Calculated properties

crystal & symmetry & system & functional & remark & result \\
\hline
ordered GaTe$_{0.25}$Se$_{0.25}$S$_{0.5}$ & Cm, No. 8 & +1% biaxial strain in the (100) plane & r2SCAN+D3(BJ) & - & min. optical phonon freq. at Γ (imag. as negative) 60.36 cm^-1 \\
Ba3CdN2O & P4/mmm & - & SevenNet-0 (machine-learned potential) & - & volume 24 A^3/atom \\
Ga$_3$CuBa & I4mm, No. 107 & - & DFT (PBEsol) & - & intrinsic resistivity at 300 K 22 μΩ·cm \\
Cu$_2$Sc$_2$Ba$_3$O$_5$S$_2$ & I4/mmm, No. 139 & -0.75% uniaxial strain along [001] & DFT (PBEsol) & - & min. optical phonon freq. at Γ (imag. as negative) 40.80 cm^-1; mean electronic dielectric constant ε$_∞$ 6.070; long-wavelength refractive index n$_∞$ averaged over polarisation directions 2.464; birefringence (n$_e$ − n$_o$) -0.144 \\
InV$_2$ & I4/mmm, No. 139 & -3% biaxial strain in the (001) plane & DFT (LDA) & - & volume 15 A^3/atom \\
BaNa$_4$P$_2$ & R-3m, No. 166 & on the lattice of Na4BaAs2 & DD-RSH-CAM & - & theoretical VBM–CBM gap 1.3 eV \\
Mo$_2$InRbO$_8$ & P-3m1, No. 164 & - & DFT (r2SCAN) & without LO-TO splitting & highest optical phonon frequency at Γ 985 cm^-1 \\
NbSc$_2$B$_6$ & P6/mmm, No. 191 & - & PET-OMAD-S (machine-learned potential) & - & B$_0$ 202 GPa \\
AlCoSi & P2$_1$/m, No. 11 & at 6 GPa & HSE03 & - & electronic DOS in a window of about ±0.2 eV centered on the Fermi energy 0.373 states/eV per atom \\
delta′-Ti$_2$N & - & -3% biaxial strain in the (100) plane, other dimensions held & DFT (r2SCAN) & without LO-TO splitting & highest optical phonon frequency at Γ 714 cm^-1 \\
LiO8 & F222 & - & HSEsol & - & volume 10 A^3/atom \\
ordered Sn$_{0.5}$Ge$_{0.5}$ & Cmc2$_1$, No. 36 & - & TM & doubtful: it includes the strain energy of another functional's geometry & E$_f$ 0.3 eV/atom \\